With r2SCAN, we obtain for Fe on La's site in hexagonal La2O3 [P-3m1] a Fe–O nearest-neighbour bond length for charge -3 of 1.86 Å and a Fe dopant offset from the lattice site at q = -3 of 1.02 Å. Calculations on the formation of [Au(C₃H₃N₂)₂]⁻ from [Au(C₃H₄N₂)(OH)] and C₃H₃N₂⁻ in aqueous solution with release of H₂O (ligand, in any protonation state: pyrazole) with PBE0-D3(BJ)/SMD//B3LYP-D4 with 12 explicit outer waters (remark: the same calculation in ωB97M-V/SMD missed its lab check; the method's mean absolute error on like measurements is 3.3 log units) yield a log10 of the stability constant at 25 °C of 11.4.